Computed values

At the DFT (LDA) level, a neutral Se-on-S antisite defect in a sheet of ordered GaSe$_{0.5}$S$_{0.5}$ (48-site supercell, all Δμ = 0 relative to the elemental phases) (remark: doubtful: it includes the strain energy of another functional's geometry) shows a defect formation enthalpy ΔH$_f$ of 0.3 eV.
According to DFT-PBE, a neutral Sb-site vacancy (next to 3 Ga and 1 In) in CuPt-ordered In$_{0.5}$Ga$_{0.5}$Sb (28-site supercell, all Δμ = 0 relative to the elemental phases) has a defect formation enthalpy ΔH$_f$ of 2.4 eV.
At the DFT (LDA) level, a neutral In-site vacancy (site 1 of 3) in ordered In$_{0.75}$Ga$_{0.25}$Se in P3m1 (32-site supercell, all Δμ = 0 relative to the elemental phases) (remark: doubtful: it includes the strain energy of another functional's geometry) shows a defect formation enthalpy ΔH$_f$ of 2.7 eV.
According to DFT-PBE, a neutral interstitial H atom in LiNbO3-type lithium tantalate (40-site supercell, all Δμ = 0 relative to the elemental phases) (remark: doubtful: it includes the strain energy of another functional's geometry) has a defect formation enthalpy ΔH$_f$ of 1.5 eV.
At the DFT-PBE level, a neutral Hf-on-Li antisite defect in LiHf$_2$Rh$_4$In in R$\bar{3}$m (32-site supercell, all Δμ = 0 relative to the elemental phases) (remark: doubtful: it includes the strain energy of another functional's geometry) shows a defect formation enthalpy ΔH$_f$ of 0.0 eV.
According to PET-OMAD-S (machine-learned potential), a neutral interstitial H atom in Nb$_2$AlC MAX phase in P6$_3$/mmc (32-site supercell, all Δμ = 0 relative to the elemental phases) has a defect formation enthalpy ΔH$_f$ of 0.0 eV.
At the DFT (LDA) level, a neutral Cs-site vacancy in CsCaH$_3$ (cesium calcium hydride) in R$\bar{3}$m (-1% biaxial strain in the (111) plane of the ordered structure, 45-atom supercell, referenced to the pure elements) shows a defect formation enthalpy ΔH$_f$ of 3.9 eV.
At the DFT-PBEsol level, a neutral Pb-site vacancy in CsPbBr$_3$ (cesium lead bromide) in I4/mcm (30-site supercell, all Δμ = 0 relative to the elemental phases) (remark: doubtful: it includes the strain energy of another functional's geometry) shows a defect formation enthalpy ΔH$_f$ of 2.8 eV.
According to PET-OMat-S+D3(BJ) (machine-learned potential), a neutral Se-site vacancy in defect chalcopyrite cadmium gallium selenide (biaxially strained by +3% in the (001) plane, supercell of 35 atoms, pure-element chemical potentials) has a defect formation enthalpy ΔH$_f$ of 2.4 eV.
According to DFT-PBE, a neutral N-site vacancy (site 1 of 2) in β-silicon nitride (silicon-rich, 28 atoms/cell) has a defect formation enthalpy ΔH$_f$ of 3.7 eV.
According to PBE+D3(BJ), the neutral Zn self-interstitial in MgZn$_2$Te$_3$ in Pmm2 (24-site supercell, all Δμ = 0 relative to the elemental phases) (remark: doubtful: it includes the strain energy of another functional's geometry) has a defect formation enthalpy ΔH$_f$ of 1.6 eV.
According to DFT-PBEsol, a neutral O-site vacancy (next to 3 Ga and 1 Mg) in inverse spinel magnesium gallate in Imma (28-site supercell, all Δμ = 0 relative to the elemental phases) has a defect formation enthalpy ΔH$_f$ of 5.0 eV.
At the DFT-r2SCAN level, a neutral Cl-site vacancy in Na$_3$Cl$_2$Br in I4/mmm (30-site supercell, all Δμ = 0 relative to the elemental phases) shows a defect formation enthalpy ΔH$_f$ of 4.9 eV.
According to DFT-r2SCAN, a neutral Si-on-Mg antisite defect in magnesium metasilicate ilmenite (40-site supercell, all Δμ = 0 relative to the elemental phases) has a defect formation enthalpy ΔH$_f$ of 6.7 eV.
According to BLYP, a neutral N-site vacancy (site 3 of 6) in InAl$_5$N$_6$ in Cm (36-site supercell, all Δμ = 0 relative to the elemental phases) (remark: doubtful: it includes the strain energy of another functional's geometry) has a defect formation enthalpy ΔH$_f$ of 6.4 eV.
According to MACE-MPA-0 (machine-learned potential), a neutral S-on-Hg antisite defect (site 2 of 2) in ordered Cd$_{0.6}$Hg$_{0.4}$S in R3m (30-site supercell, all Δμ = 0 relative to the elemental phases) has a defect formation enthalpy ΔH$_f$ of 2.0 eV.
At the DFT-PBE level, a neutral Ti-site vacancy in B27-titanium monoboride (titanium-rich, 32 atoms/cell) shows a defect formation enthalpy ΔH$_f$ of 5.0 eV.
At the PET-OMAD-S (machine-learned potential) level, a neutral Y-on-In antisite defect in Y$_3$InP$_4$ in Pm$\bar{3}$m (32-site supercell, all Δμ = 0 relative to the elemental phases) shows a defect formation enthalpy ΔH$_f$ of -3.4 eV.
At the PET-MAD-S 1.6 (machine-learned potential) level, a neutral N-site vacancy in epsilon-dititanium nitride (nitrogen-rich, 24 atoms/cell) shows a defect formation enthalpy ΔH$_f$ of 4.8 eV.
According to DFT-PBEsol, a neutral In-site vacancy in ordered In$_{0.5}$Al$_{0.5}$N in P3m1 (36-site supercell, all Δμ = 0 relative to the elemental phases) has a defect formation enthalpy ΔH$_f$ of 6.5 eV.
At the DFT-PBEsol level, a neutral Si-site vacancy (site 3 of 3) in TaSi$_3$C$_4$ in Cm (24-site supercell, all Δμ = 0 relative to the elemental phases) (remark: doubtful: a label or description may not fit the structure that was computed) shows a defect formation enthalpy ΔH$_f$ of 0.9 eV.
According to DFT-PBE, a neutral O interstitial in ZnTe in F-43m (32-atom cell, from the pure elements) has a defect formation enthalpy ΔH$_f$ of -0.2 eV.
According to WC, a neutral Ti vacancy in TiVSi4 in P2/c (24-atom cell, from the pure elements) (remark: doubtful: it includes the strain energy of another functional's geometry) has a defect formation enthalpy ΔH$_f$ of 3.3 eV.
According to DFT-PBE, a neutral Zn-site vacancy (site 1 of 2) in ordered Mg$_{0.5}$Cd$_{0.25}$Zn$_{0.25}$O in P1 (32-site supercell, all Δμ = 0 relative to the elemental phases) has a defect formation enthalpy ΔH$_f$ of 5.8 eV.